Computed values

Task: estimate the PET-MAD-S 1.6 (machine-learned potential) result for Sc3BiS6 (P21/m) (remark: without LO-TO splitting).
Answer: highest optical phonon frequency at Γ 349 cm-1

Task: estimate the MEAM (force field) result for FeCo4Ni3 (R3m, No. 160) (remark: without LO-TO splitting).
Answer: highest optical phonon frequency at Γ 295 cm-1

Task: estimate the DFT (PBEsol) result for Nb3Cu2 (I4/mmm) (remark: without LO-TO splitting).
Answer: highest optical phonon frequency at Γ 255 cm-1

Q: What does EAM (force field) give for Co5Ni2 (C2/m, No. 12) (remark: without LO-TO splitting)?
A: The highest optical phonon frequency at Γ is 298 cm-1.